Computed values

## Sn–O bond cleavage in Sn(OH)$_{3}$-OSn(OH)$_{3}$ (SnO$_{2}$ cluster model) by HO$_{2}$⁻ in aqueous solution with the anion's O–O bond left intact, 3 added explicit waters, c(etchant) = 1 mol/L, via initial addition of the new group to the metal
PBE0-D3(BJ)/SMD//B3LYP-D4 results
remark: this method missed its lab check; the change with temperature is unreliable; the metal has fewer neighbors than in many solids, so may react far more easily than its film; the metal may hold too few waters; ωB97M-V's barriers on metals are below measured ones; forms with a further bridge, which can be much lower, were left out
log10 of the per-bond transition state theory rate in s⁻¹ at 80 °C in 1 M etchant: 7.5

## OH-terminated amorphous SiO$_{2}$ (4.1 OH nm⁻²), reaction O-H* + BuCCH → O-(BuCCH·H)* (BuCCH = 1-hexyne), in-plane cell area 1.45 nm², pressure of the gas 10 Pa
transition-state theory on rev-vdW-DF2//r2SCAN+rVV10 results
remark: this method missed its lab check on sticking probabilities; one patch of a glass that a learned potential made; the slab has a lower form
k$_{B}$ T² d ln k/dT for the reaction from the adsorbed state at 250 °C: 1.25 eV
log10 of the rate constant from the adsorbed state in s⁻¹ at 250 °C: -0.5
decadic logarithm of the reverse reaction rate constant, k in s⁻¹, at 250 °C: -6.2
log10 γ (γ = reaction probability per collision) at 250 °C: -10.2

## gaseous MoF5(NH2), name: amidopentafluoromolybdenum
ωB97M-V//ωB97X-D3(BJ) results
Mo 4d character of the added electron's orbital in the geometry-optimised anion: 66 %
F 2p character of the added electron's orbital in the geometry-optimised anion: 25 %
residual weight of the relaxed anion's extra-electron orbital after projecting out the occupied free-atom shells: 6 %
excess-electron orbital RMS radius (optimised anion): 1.3 Å

## Si, Os interstitial (Os$_{\mathrm{i}}$), charge +1, spin 1/2, about D2d symmetry, nucleus: Si with 4 Si at 2.35 to 2.36 Å, 4.5 Å from the atom with the most spin, mean of 8 alike
DFT-HSE06 results
remark: sensitive to the k-mesh
net spin within the atom's Voronoi cell: 0.003 electrons
PAW-sphere p spin population of the atom: 0.001 electrons

## reaction HI* + O* → OH* + I* on Si-terminated CoSi$_{2}$(111)
RPBE//rev-vdW-DF2 results
energy barrier measured from the isolated adsorbed reactants: 0.02 eV

## 4H-SiC, P–vacancy defect pair (P$_{\mathrm{Si}}$–v$_{\mathrm{Si}}$), 4H polytype, charge -1, spin 1, on the hexagonal site of Si and the quasi-cubic site of Si, about Cs symmetry, nucleus: Si with 4 C at 1.83 to 1.92 Å, 1.83 Å from the atom with the most spin, mean of 2 alike
DFT-HSE06 results
remark: the isotropic part lacks core polarization
²⁹Si isotropic hf coupling (A$_{xx}$ + A$_{yy}$ + A$_{zz}$)/3: 12.3 MHz
b(²⁹Si) (A∥ = a + 2b): -0.78 MHz

## BMe3 adsorbed on bare Ir(111), adsorbed as the whole molecule, 0.98 per square nanometre
vdW-DF2 results
remark: the same calculation in r2SCAN+rVV10 missed its lab check; at best metastable, as a reacted form is lower in r2SCAN+rVV10
electronic adsorption energy ΔE$_{ads}$, exothermic negative: -0.38 eV

## InGaZnO$_{4}$:Sb (R3m, 25% substitution on the Ga site, [Sb] = 3.1×10²¹ cm⁻³), gallium and zinc occupying different crystal layers, neutral dopant superlattice, r2SCAN cell parameters of the undoped host, SOC excluded
HSE06 on r2SCAN geometries results
remark: not checked against measurements
theoretical in-gap impurity band centroid above the valence band edge: 2.06 eV
theoretical lower edge of the in-gap impurity band relative to the VBM: 1.09 eV
theoretical upper edge of the in-gap impurity band relative to the VBM: 2.35 eV
proportion of in-gap impurity band states occupied by electrons: 100 %
fraction of the in-gap impurity band localized on Sb: 33 %
contribution of the atoms neighboring Sb to the in-gap impurity band: 53 %

## monoclinic ZrO$_{2}$ (P2$_{1}$/c, No. 14), four-coordinate oxygen site
DFT-r2SCAN results
separation between oxygen and its 4th closest neighboring zirconium atom: 2.26 Å
k$_{stretch}$(O–Zr) for the 4th nearest Zr: -0.1 eV/Å²
shortest O–O distance from this O site: 2.55 Å
O–O stretching force constant for the nearest O neighbor: 4.5 eV/Å²
oxygen–oxygen separation (2nd closest oxygen atom): 2.59 Å
O–O bond-stretching force constant k (2nd closest O atom): 4.0 eV/Å²

## interstitial H in amorphous InGaZnO4 of low density (5.24 g/cm³)
HSE06 (relaxed in HSE06) results
remark: a learned potential made the glass; probably too shallow; leaves out levels buried in the valence band
site-to-site standard deviation of the filled Kohn-Sham H level, q = -1: 0.22 eV

## bare TiN(100) surface versus an amorphous SiO$_{2}$ surface with 4.1 OH per nm², initial uptake of MoCl5 after the inhibitor (tert-butyl)(dimethylamino)dimethylsilane (100 Pa; a full layer wherever it stays), under 10 Pa of precursor
transition-state theory on optB88-vdW//r2SCAN+rVV10 (no better than guessing on published processes) results
remark: r2SCAN+rVV10 missed its lab check on sticking probabilities; first steps on ideal surfaces, not a film's selectivity; one patch of a glass that a learned potential made; the slab has a lower form; this approach missed its lab check on selectivity
decades of uptake selectivity, TiN(100) over SiO$_{2}$, at 250 °C: 11.0

## hydroxylated monoclinic HfO2(-111), with 2.3 terminal OH and 2.3 bridging OH per nm², surface Hf atom (bonded to 6 O, and to Br of the adsorbate; 1.9 Å below the adsorbate-free surface's top heavy atom) beside the adsorbed product of the step O-HfBr3* + H2O → O-HfBr2(OH)* + HBr (earlier: HfBr4 binds at O-H and loses Br as HBr), coverage 0.76 per nm²
r2SCAN+rVV10 results
remark: the product may have lower forms
shortest Hf-O bond distance: 2.01 Å
maximum Hf–O bond length: 2.32 Å
surface–adsorbate Hf–Br bond length: 2.95 Å

## Nb(CH$_{3}$) on Si-terminated NbSi$_{2}$(10-12)
r2SCAN+rVV10//rev-vdW-DF2 results
remark: the same calculation in rev-vdW-DF2 missed its lab check
formation energy (reference species: Nb(s), CH$_{4}$(g), H$_{2}$(g)): 0.13 eV

## acac* + CH$_{3}$OH* → Hacac* + CH$_{3}$O* on Ru(0001), Hacac: acetylacetone (enol), acac: acetylacetonate
optB88-vdW//rev-vdW-DF2 results
remark: the same calculation in rev-vdW-DF2 missed its lab check
energy barrier measured from the isolated adsorbed reactants: 0.13 eV

## non-crystalline In-Ga oxide of metal composition In:Ga = 1:1, O atom (neighbours Ga at 1.88 Å (which has 5 O), Ga at 2.05 Å (5 O), In at 2.10 Å (5 O), In at 2.37 Å (6 O)), defect-free quenched configuration #3, spectral broadening 1 eV, measured ZnO peak used as the energy calibration standard
r2SCAN with half a core hole results
remark: such values missed their lab check; a learned potential made the glass
photon energy at which the O K-edge absorption cross section first reaches 0.25 Mb: 532.15 eV
normalized first moment of the O K-edge XAS spectrum over 528–548 eV: 539.25 eV
O K-edge XANES peak energy (peak 1 of 3): 534.9 eV
E$_{peak}$ (O K-edge XAS, 2nd of 3 peaks): 540.6 eV
O K-edge photoabsorption peak location (no. 3 of 3): 546.5 eV

## (10-10)-oriented 180° domain wall in Ga$_{0.667}$Y$_{0.333}$N with the wurtzite structure, zigzag inversion domain boundary (IDB*), single random configuration of 216 sites
r2SCAN+rVV10 results
average gallium bond length within a domain: 1.980 Å
average yttrium bond length within a domain: 2.254 Å
average bond length of Ga at the domain wall: 1.973 Å
average bond length of Y at the domain wall: 2.255 Å